substitutional Ti on an Hf site near the amorphous HfO₂/amorphous SiO₂ interface, 0.4 Å into the amorphous HfO2 from interface 2, at a site bonded to 7 O; r²SCAN (remark: one site in one model; the glass itself may hold the carrier; includes a wider rearrangement of the stack; not converged with the cell's size; the same calculation in HSE06 missed its lab check); ε(-1/-3) − E_VBM, a-HfO₂ 3.83 eV; ε(-3/-4) − E_VBM, a-HfO₂ 4.44 eV